According to DFT-PBEsol, the band of the antisymmetric deformation of SiH3 bonded to Si (mixed with the antisymmetric deformation of SiH3 bonded to Ge; 2 modes per cell) at the reacting site after the step Si2H6(g) → SiH3* + SiH3* (at two bonded surface atoms (bare Si and bare Ge)) on otherwise hydrogen-covered silicon (110) face (1.3 nm² cell) (remark: not checked against measurements; the product may have lower forms; rough, from few k-points) has a per-cell infrared absorption intensity summed over x and y in the surface plane of 240 km/mol.
At the DFT-PBEsol level, the band of the wag of NH2 bonded to Hf and Si (mixed with the rock of NH2 bonded to Si; Si-N stretch of NH2 bonded to Si; the lower in wavenumber of 2 such; one mode per cell) at the reacting site after the step N-H* + HfCl4 → N-HfCl3* + HCl on α-cristobalite SiO<sub>2</sub>(101) at a coverage of 4.9 NH<sub>2</sub> nm⁻² (1.6 nm² cell) (remark: not checked against measurements; one of several forms of this termination; the product may have lower forms) shows an IR intensity per cell with the field normal to the surface of 7.8 km/mol.
At the DFT-PBEsol level, the band of the bend of OH bonded to two Zn (the lower in wavenumber of 2 such; one mode per cell) at the reacting site before the step O-H* + O-AlCl2* → (O)2AlCl* + HCl (earlier: AlCl3 monomer binds at O-H and loses Cl as HCl) on amorphous InGaZnO4 with 6.9 OH per nm² (1.2 nm² cell) (remark: not checked against measurements; one small patch, and a learned potential made the glass; other bonds also changed, which the equation doesn't show; rough, from few k-points) shows a per-cell infrared absorption intensity summed over x and y in the surface plane of 95 km/mol.
According to DFT-PBEsol, the band of the skeletal bend at C bonded to three C and N (mixed with the skeletal bend at Mo bonded to four N; rock of CH3 bonded to C; one mode per cell) at the reacting site after the step N-H* + Mo(NtBu)2(NMe2)2 → N-Mo(NtBu)2(NMe2)* + HNMe2 on β-Si<sub>3</sub>N<sub>4</sub>(0001) (NH<sub>2</sub>: 6.0 nm⁻², NH: 6.0 nm⁻²) (1.5 nm² cell) (remark: not checked against measurements; the product may have lower forms; rough, from few k-points) has a per-cell infrared absorption intensity summed over x and y in the surface plane of 7.1 km/mol.
At the rev-vdW-DF2 level, the band of the antisymmetric stretch of H bonded to Mo and Si (mixed with the symmetric stretch of H bonded to Mo and Si; 2 modes per cell) at the reacting site after the step SiH3(NiPr2) → SiH3* + NiPr2* on uncovered (110) face of molybdenum (1.1 nm² cell) (remark: not checked against measurements; the product may have lower forms) shows an IR intensity per cell with the field normal to the surface of 0.8 km/mol.
According to rev-vdW-DF2, the band of the rock of CH3 bonded to N (the 3rd highest in wavenumber of 3 such; one mode per cell) at the reacting site after the step Hf(NMe2)4 → Hf(NMe2)3* + NMe2* on clean GaN(10-10) slab (1.0 nm² cell) (remark: not checked against measurements; the product may have lower forms) has an IR intensity per cell with the field normal to the surface of 1.1 km/mol.